Calculated properties

## O interstitial in an amorphous Ga-Zn mixed oxide (Ga:Zn = 2:1 by moles of metal), at a site where it rests at charge 0 as a peroxide ion, with O bonded to Zn at 1.94 Å, Ga at 2.20 Å, and O bonded to Ga at 1.90 Å, Zn at 2.00 Å, Fermi level at the conduction band minimum, against ½O2
hybrid DFT (HSE06) results
remark: a learned potential made the glass; not checked against measurements, and a related check on crystals missed; one site in one model
formation energy in charge state 0: 1.08 eV
formation energy in charge state -2: -1.47 eV

## Ru(0001) with adsorbed RuCl(CO)3
rev-vdW-DF2 results
remark: this method missed its lab check
energy of formation from Ru(s), CH4(g), H2O(g), HCl(g) and H2(g): 2.05 eV

## Rh(cyclo[CCHCHCHCH])(CO)2 adsorbed on Si-terminated MnP-type RhSi(011) (axes b < a < c)
RPBE//rev-vdW-DF2 results
remark: the same calculation in rev-vdW-DF2 missed its lab check
formation energy w.r.t. Rh(s) + CH4(g) + H2O(g) + H2(g): 10.21 eV

## Co(0001) with adsorbed SiH3
optB88-vdW//rev-vdW-DF2 results
remark: the same calculation in rev-vdW-DF2 missed its lab check
ΔEf [SiH4(g)/H2(g) reference]: -1.47 eV

## atomic H adsorbed on Al/Ni-terminated NiAl(110) precovered with 6.4 CN per nm², 0.94 nm² cell
r2SCAN+rVV10//rev-vdW-DF2 results
remark: the same calculation in rev-vdW-DF2 missed its lab check on clean surfaces
formation energy relative to H2(g): -0.26 eV
ΔΔE_ads vs. clean surface (positive = weaker binding): 0.19 eV

## CH2C(O)CHCHCH adsorbed on Mo(110)
optB88-vdW//rev-vdW-DF2 results
remark: the same calculation in rev-vdW-DF2 missed its lab check
ΔEf (vs. CH4(g), H2O(g), H2(g)): 2.67 eV

## CH3CH2CH adsorbed on Si-terminated ZrSi2(021) (axes c < a < b)
optB88-vdW//rev-vdW-DF2 results
remark: the same calculation in rev-vdW-DF2 missed its lab check
ΔEf [CH4(g)/H2(g) reference]: 1.66 eV

## an interstitial O2 molecule in amorphous In-Ga-Zn oxide (In:Ga:Zn = 1:3:6), at a site beside a void where it rests at charge 0 as a triplet O2 molecule, with O bonded to no metal, and O bonded to no metal, Fermi level at the conduction band minimum, against O2 gas
HSE06 (relaxed in HSE06) results
remark: a learned potential made the glass; not checked against measurements, and a related check on crystals missed; without dispersion; one site in one model
formation energy in charge state 0: 0.56 eV
formation energy in charge state -1: 0.12 eV
formation energy in charge state -2: -0.46 eV

## CH2CHCH adsorbed on Ir(211)
RPBE//rev-vdW-DF2 results
remark: the same calculation in rev-vdW-DF2 missed its lab check
ΔEf [CH4(g)/H2(g) reference]: 2.57 eV

## interstitial O in amorphous In-Ga oxide (In:Ga = 1:5), at a site where it rests at charge 0 as a peroxide ion, with O bonded to Ga at 1.99 Å, Ga at 2.07 Å, and O bonded to Ga at 1.88 Å, Ga at 2.34 Å, Fermi level at the conduction band minimum, against ½O2
DD-PBE0 results
remark: a learned potential made the glass; not checked against measurements, and a related check on crystals missed; one site in one model
formation energy in charge state 0: 1.04 eV
formation energy in charge state -2: -3.86 eV

## oxygen interstitial in melt-quenched amorphous InGaZnO4 (3 K/ps), at a site where it rests at charge 0 as a peroxide ion, with O bonded to Zn at 2.08 Å, Ga at 2.20 Å, Zn at 2.21 Å, and O bonded to Ga at 1.93 Å, In at 2.20 Å, Fermi level at the conduction band minimum, against ½O2
hybrid DFT (HSE06) results
remark: a learned potential made the glass; not checked against measurements, and a related check on crystals missed; one site in one model
formation energy in charge state 0: 0.74 eV
formation energy in charge state -2: -0.67 eV

## interstitial hydrogen near the interface between amorphous HfO2 and the underlying amorphous SiO2, depth 2.1 Å from interface 1 into amorphous SiO2, bonded to 1 O (charge +1), to 1 Hf + 1 Si (charge -1), EF at VBM(a-HfO2), relative to gas-phase H2 molecules
DFT (r2SCAN) results
remark: one site in one model; not converged with the cell's size; its depth differs with its charge; not checked against measurements
defect formation energy in charge state -1: 3.44 eV

## Al(C2H5)3F adsorbate on RuAl(100), Al-terminated
optB88-vdW//rev-vdW-DF2 results
remark: the same calculation in rev-vdW-DF2 missed its lab check; some starts fell apart, so it may be short-lived
formation energy w.r.t. Al(s) + CH4(g) + HF(g) + H2(g): 0.15 eV

## O interstitial in an amorphous In-Zn mixed oxide (In:Zn = 1:1 by moles of metal), at a site where it rests at charge 0 as a peroxide ion, with O bonded to Zn at 2.04 Å, In at 2.21 Å, Zn at 2.27 Å, and O bonded to Zn at 2.07 Å, In at 2.17 Å, Zn at 2.28 Å, Fermi level at the conduction band minimum, against ½O2
hybrid DFT (HSE06) results
remark: a learned potential made the glass; not checked against measurements, and a related check on crystals missed; one site in one model
formation energy in charge state 0: 0.65 eV
formation energy in charge state -2: -0.29 eV

## an N vacancy near the interface of Al2O3 on GaN(0001), 3.5 Å into the GaN from interface 2, the N face, (000-1), of GaN against Al2O3, at a site bonded to 4 Ga, Fermi level at the VBM of GaN, against N2 molecules
hybrid DFT (HSE06) results
remark: one site in one model; not checked against measurements
defect formation energy in charge state +2: 0.26 eV
defect formation energy in charge state +1: 0.86 eV
defect formation energy in charge state 0: 3.95 eV
defect formation energy in charge state -1: 7.02 eV

## amorphous indium gallium oxide (2:1 In:Ga) with one O replaced by Cl, fourfold oxygen site, In–O bonds of 2.16, 2.17, 2.25 and 2.30 Å before substitution, εF at the CBM, ½Cl2 and ½O2 as references
DD-PBE0 results
remark: a learned potential made the glass; not checked against measurements; one site in one model; may include the glass's own relaxation
formation energy in charge state +1: 2.22 eV
formation energy in charge state -1: 4.01 eV